Calculated properties

H/Si(110) surface, H-covered everywhere but the reaction site, reaction SbH3(g) → SbH2* + H* (dissociative adsorption) at two bonded surface atoms (bare Si and bare Si), 1.25 nm² cell by transition-state theory on r²SCAN+rVV10 (remark: this method missed its lab check on barriers) => log10 of the rate constant of crossing the barrier in s⁻¹ (from the adsorbed state, 800 °C) 11.7, log10 of the rate constant of crossing the barrier in s⁻¹ (from the adsorbed state, 1000 °C) 11.8
amorphous SiO2 with a surface OH concentration of 4.1 per nm², reaction O-H* + (O)2Al(OiPr)* → (O)3Al* + iPrOH (later ligand exchange; following O-H* + AlMe2(OiPr) → O-AlMe(OiPr)* + CH4 and then O-H* + O-AlMe(OiPr)* → (O)2Al(OiPr)* + CH4; the grafted Al is bonded to two O, one OH and one Si of the surface), 1.45 nm² cell by transition-state theory on HSE06-D3(BJ)//r²SCAN+rVV10 (remark: r2SCAN+rVV10 missed its lab check on barriers; one patch of a glass that a learned potential made; the products lie above the transition state) => log10 of the rate constant of crossing the barrier in s⁻¹ (100 °C) 7.2, log10 of the rate constant of crossing the barrier in s⁻¹ (200 °C) 8.2, log10 of the rate constant of crossing the barrier in s⁻¹ (300 °C) 8.9, log10 of the rate constant of crossing the barrier in s⁻¹ (400 °C) 9.3
adsorbate-free Si(001)-(2×1), reaction H2O(g) → OH* + H* (dissociative adsorption; OH goes to the Si atom and H to the Ge atom) at neighbouring atoms of two dimers in one row (bare Si and bare Ge), 2.36 nm² cell by transition-state theory on RPBE//r²SCAN+rVV10 (remark: r2SCAN+rVV10 missed its lab check on barriers; the adsorbed state is at another site; the path was followed in a higher electronic state) => log10 of the rate constant of crossing the barrier in s⁻¹ (from the adsorbed state, 400 °C) 8.9, log10 of the rate constant of crossing the barrier in s⁻¹ (from the adsorbed state, 600 °C) 9.7, log10 of the rate constant of crossing the barrier in s⁻¹ (from the adsorbed state, 800 °C) 10.1, log10 of the rate constant of crossing the barrier in s⁻¹ (from the adsorbed state, 1000 °C) 10.5